Computed values

formula & symmetry & system & functional & remark & result \\
\hline
one Zr atom on free-standing monolayer h-BN with a divacancy & - & - & rev-vdW-DF2 on r²SCAN+rVV10 geometries & the same calculation in r2SCAN+rVV10 missed its lab check & binding energy (at its deepest site, against the free atom, positive if bound) 9.34 eV; energy relative to an adatom on the pristine sheet (at its deepest site) -8.25 eV \\
Mo & Im-3m & C-C pair (interstitial C), 108-site supercell, 1.48 Å apart, sharing no host neighbours, each C beside 4 Mo & r²SCAN & not checked against measurements; the interaction reaches far, so further shells and periodic images may matter & binding energy (positive if they attract) -1.724 eV \\
single Sb adatom on a free-standing pristine 1H-MoTe$_{2}$ monolayer & - & - & r²SCAN+rVV10 & this method missed its lab check & binding energy (at its deepest site, against the free atom, positive if bound) 0.41 eV; energy relative to the free atom (at the transition state for passing through) 2.47 eV; energy relative to bulk Sb (at its deepest site) 2.39 eV; energy relative to bulk Sb (at the transition state for passing through) 5.26 eV \\
one Sn atom on defect-free freestanding single-layer 1T-PtSe$_{2}$ & - & - & rev-vdW-DF2 on r²SCAN+rVV10 geometries & the same calculation in r2SCAN+rVV10 missed its lab check; may not be converged & binding energy (at its deepest site, against the free atom, positive if bound) 2.15 eV; energy relative to the free atom (at the transition state for passing through) -0.16 eV \\
one Rh atom on defect-free freestanding single-layer 1T-PtS$_{2}$ & - & - & rev-vdW-DF2 on r²SCAN+rVV10 geometries & the same calculation in r2SCAN+rVV10 missed its lab check & binding energy (at its deepest site, against the free atom, positive if bound) 3.58 eV \\
isolated Fe atom on a suspended pristine InSe monolayer & - & - & HSE06+rVV10 on r²SCAN+rVV10 geometries & the same calculation in r2SCAN+rVV10 missed its lab check & binding energy (at its deepest site, against the free atom, positive if bound) 1.69 eV \\
one Cr atom on defect-free freestanding single-layer 1T-TiS$_{2}$ & - & - & r²SCAN+rVV10 & this method missed its lab check & binding energy (at its deepest site, against the free atom, positive if bound) 3.27 eV; energy relative to the free atom (at the transition state for passing through) -1.04 eV; energy relative to bulk Cr (at its deepest site) 0.48 eV; energy relative to bulk Cr (at the transition state for passing through) 2.71 eV \\
Cu & Fm$\bar{3}$m & substitutional Mo-P pair (both on Cu sites), 108 atoms in the defect-free supercell & PBEsol on rescaled r²SCAN geometries & the same calculation in r2SCAN missed its lab check on indium's pairs in Cu and Ag & binding energy (of the most stable configuration found, positive if they attract) 0.434 eV \\
lone rhenium (Re) atom on free-standing monolayer hexagonal BN with a single B vacancy whose 3 surrounding atoms are O-substituted & - & - & HSE06+rVV10 on r²SCAN+rVV10 geometries & the same calculation in r2SCAN+rVV10 missed its lab check; a second code binds it more weakly & binding energy (at its deepest site, against the free atom, positive if bound) 0.11 eV \\
one Ti atom on suspended single-layer 1H-MoS$_{2}$ with a vacancy cluster of one Mo plus its six nearest-neighbour S atoms & - & - & RPBE on r²SCAN+rVV10 geometries & the same calculation in r2SCAN+rVV10 missed its lab check; the empty opening is metastable & binding energy (at its deepest site, against the free atom, positive if bound) 6.97 eV; energy relative to an adatom on the pristine sheet (at its deepest site) -4.89 eV \\
one Al atom on a substrate-free 1T-HfSe$_{2}$ single layer with an isolated Se vacancy in the upper atomic plane of Se & - & - & RPBE on r²SCAN+rVV10 geometries & the same calculation in r2SCAN+rVV10 missed its lab check & binding energy (at its deepest site, against the free atom, positive if bound) 2.08 eV; energy relative to the free atom (at the transition state for passing through) -0.68 eV; energy relative to an adatom on the pristine sheet (at its deepest site) -0.10 eV; energy relative to an adatom on the pristine sheet (at the transition state for passing through) 1.30 eV \\
single Cs adatom on a free-standing pristine 1H-TaS$_{2}$ monolayer & - & - & RPBE on rev-vdW-DF2 geometries & the same calculation in r2SCAN+rVV10 missed its lab check & binding energy (at its deepest site, against the free atom, positive if bound) 3.13 eV; energy relative to the free atom (at the transition state for passing through) 9.81 eV \\
one Ni atom on substrate-free monolayer 1H-MoSe$_{2}$ with a Mo-centred vacancy including three of its first-shell Se atoms (cut from the top face) & - & - & RPBE on r²SCAN+rVV10 geometries & the same calculation in r2SCAN+rVV10 missed its lab check & binding energy (at its deepest site, against the free atom, positive if bound) 4.45 eV; energy relative to an adatom on the pristine sheet (at its deepest site) -2.19 eV \\
one Sr atom on defect-free freestanding single-layer 1T-HfSe$_{2}$ & - & - & HSE06+rVV10 on r²SCAN+rVV10 geometries & the same calculation in r2SCAN+rVV10 missed its lab check; may not be converged & binding energy (at its deepest site, against the free atom, positive if bound) 3.17 eV; energy relative to the free atom (at the transition state for passing through) 2.17 eV \\
Rh adatom on a free-standing graphene sheet with a C monovacancy edged by 3 N dopants, one on each rim site & - & - & RPBE on r²SCAN+rVV10 geometries & the same calculation in r2SCAN+rVV10 missed its lab check & binding energy (at its deepest site, against the free atom, positive if bound) 3.35 eV; energy relative to the free atom (at the transition state for passing through) -1.18 eV; energy relative to an adatom on the pristine sheet (at its deepest site) -2.45 eV; energy relative to an adatom on the pristine sheet (at the transition state for passing through) -0.27 eV \\
one Zn atom on defect-free freestanding single-layer 1T-ZrS$_{2}$ & - & - & HSE06+rVV10 on r²SCAN+rVV10 geometries & the same calculation in r2SCAN+rVV10 missed its lab check; may not be converged & binding energy (at its deepest site, against the free atom, positive if bound) 0.07 eV; energy relative to the free atom (at the transition state for passing through) 2.63 eV \\
one Ru atom on substrate-free monolayer 1H-MoSe$_{2}$ with a Mo-centred vacancy including three of its first-shell Se atoms (cut from the top face) & - & - & r²SCAN+rVV10 & this method missed its lab check & binding energy (at its deepest site, against the free atom, positive if bound) 6.90 eV; energy relative to the free atom (at the transition state for passing through) -5.86 eV; energy relative to bulk Ru (at its deepest site) -0.23 eV; energy relative to bulk Ru (at the transition state for passing through) 0.81 eV; energy relative to an adatom on the pristine sheet (at its deepest site) -4.43 eV; energy relative to an adatom on the pristine sheet (at the transition state for passing through) -3.40 eV \\
one scandium atom on an unsupported 1H-WSe$_{2}$ monolayer with a pair of selenium vacancies stacked directly above one another in the two faces & - & - & RPBE on r²SCAN+rVV10 geometries & the same calculation in r2SCAN+rVV10 missed its lab check & binding energy (at its deepest site, against the free atom, positive if bound) 3.40 eV; energy relative to the free atom (at the transition state for passing through) -0.33 eV; energy relative to an adatom on the pristine sheet (at its deepest site) -2.49 eV; energy relative to an adatom on the pristine sheet (at the transition state for passing through) 0.58 eV \\
one Ag atom on free-standing monolayer h-BN with a single N vacancy & - & - & rev-vdW-DF2 on r²SCAN+rVV10 geometries & the same calculation in r2SCAN+rVV10 missed its lab check & binding energy (at its deepest site, against the free atom, positive if bound) 2.14 eV; energy relative to the free atom (at the transition state for passing through) 1.37 eV; energy relative to an adatom on the pristine sheet (at its deepest site) -1.97 eV; energy relative to an adatom on the pristine sheet (at the transition state for passing through) 1.55 eV \\
one W atom on substrate-free monolayer 1H-MoS$_{2}$ with a Mo-centred vacancy including three of its first-shell S atoms (cut from the top face) & - & - & HSE06+rVV10 on r²SCAN+rVV10 geometries & the same calculation in r2SCAN+rVV10 missed its lab check & binding energy (at its deepest site, against the free atom, positive if bound) 9.09 eV; energy relative to the free atom (at the transition state for passing through) -8.49 eV; energy relative to an adatom on the pristine sheet (at its deepest site) -7.25 eV; energy relative to an adatom on the pristine sheet (at the transition state for passing through) -6.66 eV \\
one Ag atom on a substrate-free 1T-HfSe$_{2}$ single layer with an isolated Se vacancy in the upper atomic plane of Se & - & - & rev-vdW-DF2 on r²SCAN+rVV10 geometries & the same calculation in r2SCAN+rVV10 missed its lab check & binding energy (at its deepest site, against the free atom, positive if bound) 2.90 eV; energy relative to the free atom (at the transition state for passing through) -0.62 eV; energy relative to an adatom on the pristine sheet (at its deepest site) -1.58 eV; energy relative to an adatom on the pristine sheet (at the transition state for passing through) 0.70 eV \\
one Li atom on free-standing monolayer 1H-MoS2 with O in place of both S atoms of one column & - & - & rev-vdW-DF2 on r²SCAN+rVV10 geometries & the same calculation in r2SCAN+rVV10 missed its lab check & binding energy (at its deepest site, against the free atom, positive if bound) 2.18 eV; energy relative to the free atom (at the transition state for passing through) 3.36 eV; energy relative to an adatom on the pristine sheet (at its deepest site) -0.45 eV; energy relative to an adatom on the pristine sheet (at the transition state for passing through) 5.09 eV \\
one Mo atom on free-standing graphene with a four-atom vacancy (one C plus its three nearest neighbours removed) whose 6 rim atoms each carry one H & - & - & RPBE on r²SCAN+rVV10 geometries & the same calculation in r2SCAN+rVV10 missed its lab check; a lower state that displaces an atom of the sheet isn't counted & binding energy (at its deepest site, against the free atom, positive if bound) 1.17 eV; energy relative to an adatom on the pristine sheet (at its deepest site) -1.35 eV \\
Ir & Fm$\bar{3}$m & interstitial-substitutional C-O pair, with O replacing Ir and displaced from the ideal lattice site,, supercell: 108 sites, separation: 1.30 Å, shared host neighbors: none, Ir neighbors: 4 for C, 8 for O & r²SCAN & not checked against measurements; may include binding to the vacancy beside O; the interaction reaches far, so further shells and periodic images may matter & binding energy (positive if they attract) 1.238 eV \\